At the r2SCAN + spin-orbit coupling level, valence-band holes in rhombohedral zinc indium gallium oxide (Zn3InGaO6) (R3m) shows a thermoelectric power (TEP) at 600 K with doping of 1e+18 per cubic centimetre of 696 μV/K, a thermoelectric power (TEP) at 600 K with doping of 1e+19 per cubic centimetre of 498 μV/K, a thermoelectric power (TEP) at 600 K with doping of 1e+20 per cubic centimetre of 300 μV/K and a thermoelectric power (TEP) at 600 K with doping of 1e+21 per cubic centimetre of 110 μV/K.

According to HSE06 + spin-orbit coupling, holes in scheelite-type LuVO4 (I41/a) has a thermoelectric power (TEP) at 600 K with doping of 1e+18 per cubic centimetre of 815 μV/K, a thermoelectric power (TEP) at 600 K with doping of 1e+19 per cubic centimetre of 617 μV/K, a thermoelectric power (TEP) at 600 K with doping of 1e+20 per cubic centimetre of 419 μV/K and a thermoelectric power (TEP) at 600 K with doping of 1e+21 per cubic centimetre of 225 μV/K.

According to HSE06 + spin-orbit coupling, holes in Cd2SeS (P3m1) has a thermoelectric power (TEP) at 600 K with doping of 1e+18 per cubic centimetre of 576 μV/K, a thermoelectric power (TEP) at 600 K with doping of 1e+19 per cubic centimetre of 381 μV/K, a thermoelectric power (TEP) at 600 K with doping of 1e+20 per cubic centimetre of 208 μV/K and a thermoelectric power (TEP) at 600 K with doping of 1e+21 per cubic centimetre of 85 μV/K.

According to HSE06 + spin-orbit coupling, mobile electrons in euclase (BeAlSiO5H) has a thermoelectric power (TEP) at 600 K with doping of 1e+18 per cubic centimetre of -487 μV/K, a thermoelectric power (TEP) at 600 K with doping of 1e+19 per cubic centimetre of -292 μV/K and a thermoelectric power (TEP) at 600 K with doping of 1e+20 per cubic centimetre of -121 μV/K.

According to r2SCAN + spin-orbit coupling, holes in SrLaAuS3 (Cmcm) has a thermoelectric power (TEP) at 600 K with doping of 1e+18 per cubic centimetre of 683 μV/K, a thermoelectric power (TEP) at 600 K with doping of 1e+19 per cubic centimetre of 486 μV/K, a thermoelectric power (TEP) at 600 K with doping of 1e+20 per cubic centimetre of 296 μV/K and a thermoelectric power (TEP) at 600 K with doping of 1e+21 per cubic centimetre of 141 μV/K.

According to HSE06 + spin-orbit coupling, holes in TaRhGe (Pnma) has a thermoelectric power (TEP) at 600 K with doping of 1e+18 per cubic centimetre of 12 μV/K, a thermoelectric power (TEP) at 600 K with doping of 1e+19 per cubic centimetre of 13 μV/K, a thermoelectric power (TEP) at 600 K with doping of 1e+20 per cubic centimetre of 16 μV/K and a thermoelectric power (TEP) at 600 K with doping of 1e+21 per cubic centimetre of 27 μV/K.

At the HSE06 + spin-orbit coupling level, valence-band holes in fluorite-type radium fluoride shows a thermoelectric power (TEP) at 600 K with doping of 1e+18 per cubic centimetre of 855 μV/K, a thermoelectric power (TEP) at 600 K with doping of 1e+19 per cubic centimetre of 657 μV/K, a thermoelectric power (TEP) at 600 K with doping of 1e+20 per cubic centimetre of 459 μV/K and a thermoelectric power (TEP) at 600 K with doping of 1e+21 per cubic centimetre of 262 μV/K.

At the r2SCAN + spin-orbit coupling level, electrons in Sr3Ga2N4 (C2/c) shows a thermoelectric power (TEP) at 600 K with doping of 1e+18 per cubic centimetre of -408 μV/K, a thermoelectric power (TEP) at 600 K with doping of 1e+19 per cubic centimetre of -218 μV/K and a thermoelectric power (TEP) at 600 K with doping of 1e+20 per cubic centimetre of -76 μV/K.

According to HSE06 + spin-orbit coupling, valence-band holes in tetragonal Ga3CuAs2Se2 (P-4m2) has a thermoelectric power (TEP) at 600 K with doping of 1e+18 per cubic centimetre of 588 μV/K, a thermoelectric power (TEP) at 600 K with doping of 1e+19 per cubic centimetre of 392 μV/K, a thermoelectric power (TEP) at 600 K with doping of 1e+20 per cubic centimetre of 212 μV/K and a thermoelectric power (TEP) at 600 K with doping of 1e+21 per cubic centimetre of 82 μV/K.

According to HSE06 + spin-orbit coupling, electrons in Ta3AlC2 (P63/mmc) has a thermoelectric power (TEP) at 600 K with doping of 1e+18 per cubic centimetre of -18 μV/K, a thermoelectric power (TEP) at 600 K with doping of 1e+19 per cubic centimetre of -21 μV/K, a thermoelectric power (TEP) at 600 K with doping of 1e+20 per cubic centimetre of -46 μV/K and a thermoelectric power (TEP) at 600 K with doping of 1e+21 per cubic centimetre of -72 μV/K.

According to r2SCAN + spin-orbit coupling, holes in Ag2MgTiSe4 (I-4) (remark: The undoped crystal's own electrons and holes change the coefficient by 10 μV/K or more up to 10¹⁸ per cm³ at 900 K, and the second set's often at heavier doping and lower temperature too. Those values hang on the gap, and on giving electrons and holes the same relaxation time. r2SCAN usually makes a gap too narrow. HSE06 gives these bands a gap of 2.02 eV) has a thermoelectric power (TEP) at 600 K with doping of 1e+18 per cubic centimetre of 715 μV/K, a thermoelectric power (TEP) at 600 K with doping of 1e+19 per cubic centimetre of 517 μV/K, a thermoelectric power (TEP) at 600 K with doping of 1e+20 per cubic centimetre of 322 μV/K and a thermoelectric power (TEP) at 600 K with doping of 1e+21 per cubic centimetre of 144 μV/K.

At the r2SCAN + spin-orbit coupling level, valence-band holes in orthorhombic gold tin sulfide (Au2SnS3) (Cmc2_1) shows a thermoelectric power (TEP) at 600 K with doping of 1e+18 per cubic centimetre of 582 μV/K, a thermoelectric power (TEP) at 600 K with doping of 1e+19 per cubic centimetre of 385 μV/K, a thermoelectric power (TEP) at 600 K with doping of 1e+20 per cubic centimetre of 198 μV/K and a thermoelectric power (TEP) at 600 K with doping of 1e+21 per cubic centimetre of 69 μV/K.

According to r2SCAN + spin-orbit coupling, mobile electrons in β-Zr2N2S (remark: The undoped crystal's own electrons and holes change the coefficient by 10 μV/K or more up to 10¹⁸ per cm³ at 900 K, and the second set's often at heavier doping and lower temperature too. Those values hang on the gap, and on giving electrons and holes the same relaxation time. r2SCAN usually makes a gap too narrow. HSE06 gives these bands a gap of 1.43 eV) has a thermoelectric power (TEP) at 600 K with doping of 1e+18 per cubic centimetre of -545 μV/K, a thermoelectric power (TEP) at 600 K with doping of 1e+19 per cubic centimetre of -348 μV/K, a thermoelectric power (TEP) at 600 K with doping of 1e+20 per cubic centimetre of -163 μV/K and a thermoelectric power (TEP) at 600 K with doping of 1e+21 per cubic centimetre of -49 μV/K.

At the HSE06 + spin-orbit coupling level, mobile electrons in orthorhombic Ca2PO3N (Pnma) shows a thermoelectric power (TEP) at 600 K with doping of 1e+18 per cubic centimetre of -512 μV/K, a thermoelectric power (TEP) at 600 K with doping of 1e+19 per cubic centimetre of -316 μV/K, a thermoelectric power (TEP) at 600 K with doping of 1e+20 per cubic centimetre of -140 μV/K and a thermoelectric power (TEP) at 600 K with doping of 1e+21 per cubic centimetre of -67 μV/K.

At the r2SCAN + spin-orbit coupling level, holes in Ag2SnTeSe2 (Cmc21) (remark: The undoped crystal's own electrons and holes change the coefficient by 10 μV/K or more up to 10¹⁸ per cm³ at 300 K, up to 10¹⁹ at 600 K and up to 10²⁰ at 900 K, and the second set's often at heavier doping and lower temperature too. Those values, of which some even have their sign reversed, hang on the gap, and on giving electrons and holes the same relaxation time. r2SCAN usually makes a gap too narrow. HSE06 gives these bands a gap of 0.63 eV) shows a thermoelectric power (TEP) at 600 K with doping of 1e+18 per cubic centimetre of -110 μV/K, a thermoelectric power (TEP) at 600 K with doping of 1e+19 per cubic centimetre of 264 μV/K, a thermoelectric power (TEP) at 600 K with doping of 1e+20 per cubic centimetre of 220 μV/K and a thermoelectric power (TEP) at 600 K with doping of 1e+21 per cubic centimetre of 96 μV/K.

According to r2SCAN + spin-orbit coupling, mobile electrons in orthorhombic strontium calcium arsenide (Sr2CaAs2) (Ibam) has a thermoelectric power (TEP) at 600 K with doping of 1e+18 per cubic centimetre of -568 μV/K, a thermoelectric power (TEP) at 600 K with doping of 1e+19 per cubic centimetre of -377 μV/K, a thermoelectric power (TEP) at 600 K with doping of 1e+20 per cubic centimetre of -221 μV/K and a thermoelectric power (TEP) at 600 K with doping of 1e+21 per cubic centimetre of -110 μV/K.

According to r2SCAN + spin-orbit coupling, holes in delafossite AgScO2 (R-3m) has a thermoelectric power (TEP) at 600 K with doping of 1e+18 per cubic centimetre of 780 μV/K, a thermoelectric power (TEP) at 600 K with doping of 1e+19 per cubic centimetre of 582 μV/K, a thermoelectric power (TEP) at 600 K with doping of 1e+20 per cubic centimetre of 385 μV/K and a thermoelectric power (TEP) at 600 K with doping of 1e+21 per cubic centimetre of 199 μV/K.

According to HSE06 + spin-orbit coupling, valence-band holes in cubic Pt3In7 intermetallic (Im-3m) has a thermoelectric power (TEP) at 600 K with doping of 1e+18 per cubic centimetre of -3 μV/K, a thermoelectric power (TEP) at 600 K with doping of 1e+19 per cubic centimetre of -3 μV/K, a thermoelectric power (TEP) at 600 K with doping of 1e+20 per cubic centimetre of -3 μV/K and a thermoelectric power (TEP) at 600 K with doping of 1e+21 per cubic centimetre of -5 μV/K.

According to r2SCAN + spin-orbit coupling, valence-band holes in tetragonal strontium titanium oxide (Sr3TiO5) (I4/mcm) has a thermoelectric power (TEP) at 600 K with doping of 1e+18 per cubic centimetre of 818 μV/K, a thermoelectric power (TEP) at 600 K with doping of 1e+19 per cubic centimetre of 620 μV/K, a thermoelectric power (TEP) at 600 K with doping of 1e+20 per cubic centimetre of 421 μV/K and a thermoelectric power (TEP) at 600 K with doping of 1e+21 per cubic centimetre of 222 μV/K.

At the HSE06 + spin-orbit coupling level, mobile electrons in monoclinic potassium beryllium oxide (K4Be3O5) (C2/c) shows a thermoelectric power (TEP) at 600 K with doping of 1e+18 per cubic centimetre of -495 μV/K, a thermoelectric power (TEP) at 600 K with doping of 1e+19 per cubic centimetre of -300 μV/K and a thermoelectric power (TEP) at 600 K with doping of 1e+20 per cubic centimetre of -125 μV/K.

At the r2SCAN + spin-orbit coupling level, mobile electrons in triclinic WSrON2 (P1) (remark: The undoped crystal's own electrons and holes change the coefficient by 10 μV/K or more up to 10¹⁹ per cm³ at 900 K, and the second set's often at heavier doping and lower temperature too. Those values hang on the gap, and on giving electrons and holes the same relaxation time. r2SCAN usually makes a gap too narrow. HSE06 gives these bands a gap of 1.41 eV) shows a thermoelectric power (TEP) at 600 K with doping of 1e+18 per cubic centimetre of -623 μV/K, a thermoelectric power (TEP) at 600 K with doping of 1e+19 per cubic centimetre of -428 μV/K, a thermoelectric power (TEP) at 600 K with doping of 1e+20 per cubic centimetre of -234 μV/K and a thermoelectric power (TEP) at 600 K with doping of 1e+21 per cubic centimetre of -61 μV/K.

According to r2SCAN + spin-orbit coupling, mobile electrons in monoclinic SrTeS2 (C2/c) (remark: The undoped crystal's own electrons and holes change the coefficient by 10 μV/K or more up to 10¹⁸ per cm³ at 900 K, and the second set's often at heavier doping and lower temperature too. Those values hang on the gap, and on giving electrons and holes the same relaxation time. r2SCAN usually makes a gap too narrow. HSE06 gives these bands a gap of 1.45 eV) has a thermoelectric power (TEP) at 600 K with doping of 1e+18 per cubic centimetre of -558 μV/K, a thermoelectric power (TEP) at 600 K with doping of 1e+19 per cubic centimetre of -363 μV/K, a thermoelectric power (TEP) at 600 K with doping of 1e+20 per cubic centimetre of -191 μV/K and a thermoelectric power (TEP) at 600 K with doping of 1e+21 per cubic centimetre of -94 μV/K.

At the r2SCAN + spin-orbit coupling level, electrons in KLi2As (Pmmn) shows a thermoelectric power (TEP) at 600 K with doping of 1e+18 per cubic centimetre of -424 μV/K, a thermoelectric power (TEP) at 600 K with doping of 1e+19 per cubic centimetre of -233 μV/K and a thermoelectric power (TEP) at 600 K with doping of 1e+20 per cubic centimetre of -85 μV/K.

At the r2SCAN + spin-orbit coupling level, valence-band holes in vacancy-ordered double perovskite rubidium hexaiodoplatinate (remark: The undoped crystal's own electrons and holes change the coefficient by 10 μV/K or more up to 10¹⁹ per cm³ at 600 K and up to 10²⁰ at 900 K, and the second set's often at heavier doping and lower temperature too. Those values, of which some even have their sign reversed, hang on the gap, and on giving electrons and holes the same relaxation time. r2SCAN usually makes a gap too narrow. HSE06 gives these bands a gap of 0.91 eV) shows a thermoelectric power (TEP) at 600 K with doping of 1e+18 per cubic centimetre of -127 μV/K, a thermoelectric power (TEP) at 600 K with doping of 1e+19 per cubic centimetre of 356 μV/K, a thermoelectric power (TEP) at 600 K with doping of 1e+20 per cubic centimetre of 287 μV/K and a thermoelectric power (TEP) at 600 K with doping of 1e+21 per cubic centimetre of 126 μV/K.

According to r2SCAN + spin-orbit coupling, mobile electrons in rhombohedral sodium terbium selenide (NaTbSe2) (R-3m) has a thermoelectric power (TEP) at 600 K with doping of 1e+18 per cubic centimetre of -617 μV/K, a thermoelectric power (TEP) at 600 K with doping of 1e+19 per cubic centimetre of -419 μV/K, a thermoelectric power (TEP) at 600 K with doping of 1e+20 per cubic centimetre of -228 μV/K and a thermoelectric power (TEP) at 600 K with doping of 1e+21 per cubic centimetre of -79 μV/K.

According to HSE06 + spin-orbit coupling, mobile electrons in hexagonal barium silver arsenide (BaAgAs) (P6_3/mmc) has a thermoelectric power (TEP) at 600 K with doping of 1e+18 per cubic centimetre of -607 μV/K, a thermoelectric power (TEP) at 600 K with doping of 1e+19 per cubic centimetre of -416 μV/K, a thermoelectric power (TEP) at 600 K with doping of 1e+20 per cubic centimetre of -246 μV/K and a thermoelectric power (TEP) at 600 K with doping of 1e+21 per cubic centimetre of -110 μV/K.

According to r2SCAN + spin-orbit coupling, mobile electrons in orthorhombic Ba3ScCO3F7 (Cmcm) (remark: The electrons are so heavy that they may hop rather than move in bands, which the calculation assumes) has a thermoelectric power (TEP) at 600 K with doping of 1e+18 per cubic centimetre of -818 μV/K, a thermoelectric power (TEP) at 600 K with doping of 1e+19 per cubic centimetre of -620 μV/K, a thermoelectric power (TEP) at 600 K with doping of 1e+20 per cubic centimetre of -421 μV/K and a thermoelectric power (TEP) at 600 K with doping of 1e+21 per cubic centimetre of -219 μV/K.

At the r2SCAN + spin-orbit coupling level, valence-band holes in monoclinic silver scandium fluoride (AgScF4) (P2_1/c) shows a thermoelectric power (TEP) at 600 K with doping of 1e+18 per cubic centimetre of 763 μV/K, a thermoelectric power (TEP) at 600 K with doping of 1e+19 per cubic centimetre of 565 μV/K, a thermoelectric power (TEP) at 600 K with doping of 1e+20 per cubic centimetre of 368 μV/K and a thermoelectric power (TEP) at 600 K with doping of 1e+21 per cubic centimetre of 179 μV/K.

According to HSE06 + spin-orbit coupling, valence-band holes in rhombohedral cesium bromate (R3m) has a thermoelectric power (TEP) at 600 K with doping of 1e+18 per cubic centimetre of 707 μV/K, a thermoelectric power (TEP) at 600 K with doping of 1e+19 per cubic centimetre of 509 μV/K, a thermoelectric power (TEP) at 600 K with doping of 1e+20 per cubic centimetre of 314 μV/K and a thermoelectric power (TEP) at 600 K with doping of 1e+21 per cubic centimetre of 148 μV/K.

According to r2SCAN + spin-orbit coupling, mobile electrons in trigonal GaInTeO6 (P-31c) has a thermoelectric power (TEP) at 600 K with doping of 1e+18 per cubic centimetre of -407 μV/K, a thermoelectric power (TEP) at 600 K with doping of 1e+19 per cubic centimetre of -217 μV/K and a thermoelectric power (TEP) at 600 K with doping of 1e+20 per cubic centimetre of -72 μV/K.

At the r2SCAN + spin-orbit coupling level, valence-band holes in trigonal SrGeTeO6 (P312) (remark: The holes are so heavy that they may hop rather than move in bands, which the calculation assumes) shows a thermoelectric power (TEP) at 600 K with doping of 1e+18 per cubic centimetre of 880 μV/K, a thermoelectric power (TEP) at 600 K with doping of 1e+19 per cubic centimetre of 682 μV/K, a thermoelectric power (TEP) at 600 K with doping of 1e+20 per cubic centimetre of 483 μV/K and a thermoelectric power (TEP) at 600 K with doping of 1e+21 per cubic centimetre of 285 μV/K.

At the r2SCAN + spin-orbit coupling level, mobile electrons in monoclinic magnesium molybdate (C2/c) shows a thermoelectric power (TEP) at 600 K with doping of 1e+18 per cubic centimetre of -709 μV/K, a thermoelectric power (TEP) at 600 K with doping of 1e+19 per cubic centimetre of -510 μV/K, a thermoelectric power (TEP) at 600 K with doping of 1e+20 per cubic centimetre of -314 μV/K and a thermoelectric power (TEP) at 600 K with doping of 1e+21 per cubic centimetre of -132 μV/K.